Crystal	System	Method	Remark	Charge state of lowest formation energy with EF at the germanium valence band edge [e]	Defect charge state with the Fermi level at the Ge conduction band edge [e]
missing Ge atom close to the Al2O3/Ge(001) heterointerface	4.7 Å into the Ge from interface 1, the upper (001) face of Ge against Al2O3, at a site bonded to 4 Ge	HISS	one site in one model; shallow levels aren't counted	0.00	-3
interstitial H near the interface of pseudomorphic Ge on Si(001)	0.0 Å into the Si from interface 1, bonded to 1 Ge + 1 Si at charge +1, bonded to 1 Si at charge -1	HISS	one site in one model; shallow levels aren't counted	1	-1